First-principles data

DFT-PBEsol gives LaMoO$_4$ in C2/c, no. 15 an electronic DOS in a window of about ±0.4 eV centered on the Fermi energy of 0.362 states/eV per atom, a spin polarization near E$_F$ of 62.72 % and a largest atomic spin magnetic moment of 0.487 Bohr magnetons.
DFT-PBEsol predicts that a substitutional Cd impurity at the Ga site in Sc$_2$Cu$_3$Ga in R$\bar{3}$m, no. 166 (1 in 4) has an electronic DOS in a window of about ±0.4 eV centered on the Fermi energy of 0.856 states/eV per atom.
DFT-HSE06 predicts that a substitutional Si impurity at the Sn site in CaLa$_2$CSn in P2/m, no. 10 (1 in 6) has an electronic DOS in a window of about ±0.4 eV centered on the Fermi energy of 0.171 states/eV per atom.
DFT-PBEsol predicts that a substitutional Hg impurity at the Al site (next to 8 Al and 4 Ti) in Ti$_2$AgAl$_5$ in P4/mmm, no. 123 (1 in 20) has an electronic DOS in a window of about ±0.4 eV centered on the Fermi energy of 0.421 states/eV per atom.